zinc-blende GaAs (F-43m), Sn on Ga's site next to a vacancy of As, charge +1, spin 1/2, about Cs symmetry, nucleus: Ga with 3 As at 2.48 to 2.50 Å, with the most spin | DFT-HSE06 (remark: this charge is never the stable one; the isotropic part lacks core polarization) | smallest-magnitude principal value of the ⁶⁹Ga hyperfine tensor: 1953 MHz | intermediate-magnitude principal value of the ⁶⁹Ga hyperfine tensor: 1954 MHz | principal value of A(⁶⁹Ga) with the greatest magnitude: 2151 MHz